First-principles data

Formula	Space group	System	Method	Result
Ge	Fd3̄m, #227	Ge-site Ni impurity at the 90-degree Shockley partial dislocation, Burgers vector 1/6⟨112⟩, line along ⟨110⟩, glide plane (111), core structure: glide set, with the double-period reconstruction, one defect per 16.1 Å of line	r2SCAN	nearest-neighbour distance of Ni in the bulk, charge state -1 2.3 Å; q_Löwdin(Ni), bulk, defect charge -1 0.66 e; Hirshfeld moment on the Ni atom in the bulk crystal (q = -1) 1.02 μB
GaN	P6₃mc, #186	Ni_i at the mixed-type threading dislocation (b = a+c), Burgers vector b = 1/3⟨11-23⟩, ξ ∥ [0001], glide plane (11̄00), most stable core structure found, defect spacing of 10.4 Å along the dislocation line	r2SCAN	nearest-neighbour distance of Ni in the bulk, charge state +1 1.84 Å; q_Löwdin(Ni), bulk, defect charge +1 0.88 e; Hirshfeld moment on the Ni atom in the bulk crystal (q = +1) 0.73 μB